First-principles data

When Y4TiP5 [I4/m] is calculated with r²SCAN, the enthalpy of formation is -1.67 eV/atom.

When Ti2Co4GaAl [P4/mmm] is calculated with MACE-MPA-0 (machine-learned potential), the enthalpy of formation is -0.48 eV/atom.

We ran GGA-PBEsol on LuTeSe2O [P4/nmm] and found that its enthalpy of formation is -1.51 eV/atom.

We ran GGA-PBEsol on BaSr2Sc2O6 [I4/mmm] and found that its enthalpy of formation is -3.15 eV/atom.

When V2Pt6B [Fm-3m] is calculated with SevenNet-l3i5 (machine-learned potential), the enthalpy of formation is -0.32 eV/atom.

We ran r²SCAN on CoNi12Cu3 [P4/mmm] and found that its enthalpy of formation is 0.04 eV/atom.

When Ba2SnTiO6 [P4/mmm] (started as Pmm2) is calculated with MACE-MPA-0 (machine-learned potential), the enthalpy of formation is -2.77 eV/atom.

We ran HSE on NbAu2 [P6/mmm] and found that its enthalpy of formation is -0.13 eV/atom.

When RuNiSi [P4/nmm] is calculated with WC (remark: doubtful: it includes the strain energy of another functional's geometry), the enthalpy of formation is -0.42 eV/atom.

When SrZnSi2O6 [R-3] is calculated with SOGGA, the enthalpy of formation is -2.56 eV/atom.

When Ti2MnF9 [P-3m1] is calculated with r²SCAN, the enthalpy of formation is -3.49 eV/atom.

We ran r2SCAN+rVV10 on Pb2Sb2S3Po2 [P-3m1] and found that its enthalpy of formation is -0.40 eV/atom.

We ran r²SCAN on cubic perovskite barium metasilicate (remark: doubtful: two programs disagree under PBEsol) and found that its enthalpy of formation is -2.77 eV/atom. In experiments on BaSiO3 (P212121), the formation enthalpy is -1618 kJ/mol (298 K).

When MnNiAl2 [P4/mmm] is calculated with r2SCAN+rVV10, the enthalpy of formation is -0.51 eV/atom.

We ran r²SCAN on BeHg3S4 [R3m] and found that its enthalpy of formation is -0.34 eV/atom.

We ran TM on Ge6Se5Te [C2/m] (remark: doubtful: it includes the strain energy of another functional's geometry) and found that its enthalpy of formation is -0.16 eV/atom.

When Al6As5Sb [Pm] is calculated with MACE-MPA-0+D3(BJ) (machine-learned potential), the enthalpy of formation is -0.36 eV/atom.

We ran AM05 on ordered Cs0.5Rb0.5H [P4/mmm] and found that its enthalpy of formation is -0.09 eV/atom.

When Li2PbSn [F-43m] is calculated with r²SCAN, the enthalpy of formation is -0.17 eV/atom.

We ran rVV10 on In2PdHg2Cl8 [C2/m] and found that its enthalpy of formation is -0.84 eV/atom.

We ran PET-OMAD-S (machine-learned potential) on K2CuAuI6 [I4/mmm] and found that its enthalpy of formation is -0.75 eV/atom.

When LiAuCl2 [R-3m] is calculated with HSE, the enthalpy of formation is -1.10 eV/atom.

When CsMgF3 [Pm-3m] (started as I4/mcm) is calculated with r²SCAN, the enthalpy of formation is -3.46 eV/atom.

When Cu2CoSnSe4 [I-42m] is calculated with r²SCAN, the enthalpy of formation is -0.36 eV/atom.